{"formula": "Ba3Al2Sn2", "sg": "Immm", "case": "r²SCAN geometry, a < b < c setting", "xc": "PBEsol", "product ρλ of resistivity and mean free path (constant mean free path, along a) [×10⁻¹⁶ Ω m²]": 26.6, "product ρλ of resistivity and mean free path (constant mean free path, along b) [×10⁻¹⁶ Ω m²]": 45.1, "product ρλ of resistivity and mean free path (constant mean free path, along c) [×10⁻¹⁶ Ω m²]": 328, "product ρλ of resistivity and mean free path (constant mean free path, from the conductivity's mean over directions) [×10⁻¹⁶ Ω m²]": 47.7}
{"formula": "YAl2Ge2", "sg": "P-3m1", "case": "geometry optimized at the r²SCAN level", "xc": "r²SCAN + spin-orbit coupling", "product ρλ of resistivity and mean free path (constant mean free path, along a) [×10⁻¹⁶ Ω m²]": 12.9, "product ρλ of resistivity and mean free path (constant mean free path, along c) [×10⁻¹⁶ Ω m²]": 91.1, "product ρλ of resistivity and mean free path (constant mean free path, from the conductivity's mean over directions) [×10⁻¹⁶ Ω m²]": 18.0}
{"formula": "Pd3Tl2S2", "sg": "R-3m", "case": "geometry optimized at the r²SCAN level", "xc": "PBEsol", "product ρλ of resistivity and mean free path (constant mean free path, along a) [×10⁻¹⁶ Ω m²]": 24.5, "product ρλ of resistivity and mean free path (constant mean free path, along c) [×10⁻¹⁶ Ω m²]": 22.7, "product ρλ of resistivity and mean free path (constant mean free path, from the conductivity's mean over directions) [×10⁻¹⁶ Ω m²]": 23.9}